DFT results

C15H23NO5 (space group P1, triclinic); r²SCAN + spin-orbit coupling; r2SCAN gap with the coupling 2.49 eV